| formula | symmetry | case | theory | volume [Å³ per atom] |
|---|---|---|---|---|
| Sn5C4O | Immm, #71 | +1.5% biaxial strain parallel to (001) | PBEsol | 14.0 |
| CaBiF6 | C2/m, #12 | - | rev-vdW-DF2 | 16.3 |